{"formula": "interstitial H in amorphous Ga-Sn oxide (Ga:Sn = 1:1)", "case": "12 sampled sites that can trap electrons, Fermi level at the conduction band minimum", "xc": "DD-PBE0", "remark": "a learned potential made the glass; not checked against measurements", "share of sites whose stable charge is +1 [%]": 75, "share of sites whose stable charge is -1 [%]": 25}